First-principles data

Ag3P11 [Cm], 1.5 GPa | LDA | average electron effective mass: 0.48 mₑ
ZnPtSr2 [R3m] | GGA-PBEsol | mean density of states in a window of roughly ±0.2 eV centred on EF: 0.578 states/eV per atom